First-principles data

r²SCAN gives the (100) surface of Rb2RuCl4Br2 [I4/mmm] (7.1 Å film) a net magnetization of 0.22 μ_B/atom.